- FeV15 (Cmmm): MS0 near-Fermi-level density of states (DOS, window half-width ≈ 0.4 eV) 1.443 states/eV per atom
- HfSi5CGe5 (P3m1): GGA-PBEsol near-Fermi-level density of states (DOS, window half-width ≈ 0.4 eV) 0.377 states/eV per atom
- W3TaS5Te3 (P3m1): SCAN+rVV10 near-Fermi-level density of states (DOS, window half-width ≈ 0.4 eV) 0.214 states/eV per atom
- Y6N5F (C2/m), biaxial ε_∥ = -2%, (001) plane: r2SCAN meta-GGA near-Fermi-level density of states (DOS, window half-width ≈ 0.4 eV) 0.196 states/eV per atom, strain-induced change in total energy 12.68 meV atom⁻¹, mean in-plane stress σ_∥ (positive = tensile) -6.896 GPa
- GaTi3C2 MAX phase: r2SCAN meta-GGA near-Fermi-level density of states (DOS, window half-width ≈ 0.4 eV) 0.277 states/eV per atom
- Pt8Sc2P (P4/mmm), external pressure of 4.5 GPa: GGA-PBEsol near-Fermi-level density of states (DOS, window half-width ≈ 0.4 eV) 0.373 states/eV per atom
- Ni3RuY4 (I4/mmm), ordered, space group I4/mmm, 50% unlike pairs: OFR2 near-Fermi-level density of states (DOS, window half-width ≈ 0.4 eV) 0.622 states/eV per atom
- γ-Ti3O5 (C2/c), [100] axis strained uniaxially by -3.6%: GGA-PBEsol near-Fermi-level density of states (DOS, window half-width ≈ 0.4 eV) 0.657 states/eV per atom, strain-induced change in total energy 6.819 meV atom⁻¹, longitudinal stress in uniaxial tension (+) or compression (−) -5.599 GPa
- AuRhTa12Sb2 (Pmm2), biaxial ε_∥ = -0.8%, (001) plane: MS-B86bl near-Fermi-level density of states (DOS, window half-width ≈ 0.4 eV) 0.801 states/eV per atom
- Ag4InGa (Cmcm), -0.5% biaxial strain in the (100) plane: HSE06 hybrid DFT near-Fermi-level density of states (DOS, window half-width ≈ 0.4 eV) 0.198 states/eV per atom, strain-induced change in total energy 0.436 meV atom⁻¹, mean in-plane stress σ_∥ (positive = tensile) -0.822 GPa
- Ni3CoTi4Si4 (Pm), [010] axis strained uniaxially by -3%: mBEEF near-Fermi-level density of states (DOS, window half-width ≈ 0.4 eV) 0.568 states/eV per atom
- MnAg3 (P4/mmm): SOGGA near-Fermi-level density of states (DOS, window half-width ≈ 0.4 eV) 0.561 states/eV per atom, highest spin magnetic moment among all atomic sites 4.035 μB